DFT results

Task: estimate the rVV10 result for a sheet of ScOCl [Pmmn] (2 layers) (remark: doubtful).
Answer: harmonic average of the effective mass of holes over crystal directions 0.722 m_e

Task: estimate the PBEsol+DMFT result for the (101) surface of Mn3Si4 [I4/mmm] (8.5 Å film).
Answer: calculated VBM–CBM gap 0.00 eV

Q: What does PBEsol give for a Ge dopant on an In site (next to 12 Cu, 3 In and 1 Mg) in MgCu<sub>8</sub>In<sub>3</sub> [P3m1] (1 of 9 replaced)?
A: The density of states N(E) averaged over approximately E<sub>F</sub> ± 0.4 eV is 0.259 states/eV per atom.

Task: estimate the PET-OMat-S (machine-learned potential) result for a neutral Ir-site vacancy in BaCaIr<sub>2</sub>N<sub>2</sub> [P-4m2] (24-atom supercell, referenced to the pure elements).
Answer: formation enthalpy 1.45 eV

Q: What does LDA give for Sb substituting for Zn (site 1 of 5) in MgZn5SSe5 [Cm] (1 in 15) (remark: doubtful: the moment doesn't fit the electron count, so bands are partly filled on this k-mesh)?
A: The M<sub>tot</sub> per cell is 0.865 μB and the largest atomic spin magnetic moment is 0.226 μB.

Task: estimate the r2SCAN result for KAgReBr6 [P312].
Answer: largest atomic spin magnetic moment 2.481 μB

Task: estimate the PBEsol result for the (010) TlHfS<sub>2</sub>F surface [P2<sub>1</sub>/m] (3.6 Å thick film).
Answer: CBM depth below vacuum 4.18 eV

Task: estimate the r2SCAN+SOC result for Ag<sub>4</sub>Sn<sub>2</sub>Se<sub>5</sub> [P-1].
Answer: density of states N(E) averaged over approximately E<sub>F</sub> ± 0.4 eV 0.465 states/eV per atom

Task: estimate the MACE-MPA-0 (machine-learned potential) result for a neutral Pb antisite on the Se site (site 3 of 3) in Pb<sub>3</sub>SnSe<sub>4</sub> [Pmn2<sub>1</sub>] (32-atom supercell, referenced to the pure elements).
Answer: formation enthalpy 2.25 eV

Q: What does r2SCAN give for a Pt dopant on an Ag site (site 1 of 3) in Ag<sub>5</sub>In<sub>3</sub> [Cmmm] (1 of 20 replaced) (remark: doubtful)?
A: The energy of substitution is -0.64 eV.

Q: What does rVV10 give for the (010) surface of InAl4As3Sb2 [Cm] (4.2 Å film)?
A: The CBM depth below vacuum is 3.75 eV.

Q: What does rVV10 give for CaI2 [R-3m]?
A: The V/N is 40.3 Å3/atom.

Q: What does r2SCAN give for Ru<sub>2</sub>BiO<sub>6</sub> [P-31m]?
A: The lattice parameter a is 5.236 Å, the unit-cell parameter c is 4.753 Å, the ρ is 7.464 g/cc, the mean nearest-neighbour (NN) spacing is 1.999 Å and the shortest interatomic contact is 1.954 Å.

Task: estimate the LDA result for clinopyroxene NaScGe₂O₆(001) (10.7 Å thick) (remark: doubtful: it includes the strain energy of another functional's geometry).
Answer: surface energy 1.36 J/m2

Q: What does r2SCAN give for Fe substituting for Ga in α-AgGaO2 [R-3m] (1 in 13)?
A: The M<sub>tot</sub> per cell is 5 μB and the largest atomic spin magnetic moment is 4.058 μB.

Q: What does r2SCAN give for a neutral Mg-on-Al antisite in MgY2AlN [P4/mmm] (40-atom cell)?
A: The density of states N(E) averaged over approximately E<sub>F</sub> ± 0.4 eV is 0.242 states/eV per atom.

Q: What does HSE06 give for the neutral He interstitial in HfVSi<sub>2</sub>O<sub>7</sub> [C2] (33 atoms per supercell)?
A: The maximum host-atom displacement Δr<sub>max</sub> is 0.886 Å.

Task: estimate the PBEsol+DMFT result for a neutral Sn-on-In antisite in MnIn2SnO6 [R-3] (30-atom cell) (remark: not the ground state).
Answer: max. long-lived d moment (PM state) 4.841 μB and largest instantaneous d-shell magnetic moment 4.857 μB

Task: estimate the rev-vdW-DF2 result for the (001) TaMoB surface [Cmcm] (6.3 Å thick film).
Answer: work function φ 4.18 eV

Task: estimate the r2SCAN result for Zr<sub>2</sub>Ti<sub>2</sub>Fe<sub>2</sub>As<sub>3</sub> [Amm2].
Answer: density of states N(E) averaged over approximately E<sub>F</sub> ± 0.4 eV 0.833 states/eV per atom, G<sub>H</sub> 76.21 GPa, aggregate Young's modulus Y (VRH) 199.3 GPa, polycrystalline Poisson's ratio ν (Hill average) 0.308, longitudinal wave speed c<sub>L</sub> in a polycrystal 6.091 km/s and S-wave velocity of the polycrystalline material 3.209 km/s

Task: estimate the mTASK result for a neutral Fr self-interstitial in FrY<sub>2</sub>F<sub>7</sub> [Cmmm] (30 atoms per supercell).
Answer: M<sub>tot</sub> per cell 1 μB and largest atomic spin magnetic moment 0.186 μB

Q: What does PBEsol give for Mg4RuRhIrAu [P2/m]?
A: The density of states N(E) averaged over approximately E<sub>F</sub> ± 0.4 eV is 0.764 states/eV per atom and the excess enthalpy over a mechanical mixture of R-3m Mg<sub>4</sub>Rh<sub>2</sub>IrAu and R-3m Mg<sub>4</sub>Ru<sub>2</sub>IrAu is 2.604 meV per atom.

Task: estimate the r2SCAN result for a P dopant on a C site in trigonal dititanium carbide [R-3m] (1 of 12 replaced).
Answer: density of states N(E) averaged over approximately E<sub>F</sub> ± 0.4 eV 0.647 states/eV per atom

Q: What does r2SCAN+rVV10 give for a neutral S vacancy (site 1 of 8) in Hf2ZrTiS8 [P3m1] (36-atom cell, from the pure elements)?
A: The formation enthalpy is 3.90 eV.